## BeZn4S5 [I-4m2, #119]
PBEsol results
CBM effective mass: 0.21 m_e

## RbAgGaF5 [Pmmm, #47]
r2SCAN results
volume per atom: 16.5 A^3/atom

## TaNbGe [I4mm, #107]
PET-OMat-S (machine-learned potential) results
arithmetic mean of the Voigt and Reuss shear moduli: 81.89 GPa
Young's modulus E in the Hill approximation: 212.2 GPa
elastic tensor component C11: 257.1 GPa
elastic tensor component C12: 137.8 GPa
elastic tensor component C13: 106.7 GPa
elastic tensor component C33: 345.9 GPa

## aluminum monoselenide [Pnnm, #58]
PBEsol results
calculated smallest direct gap: 1.611 eV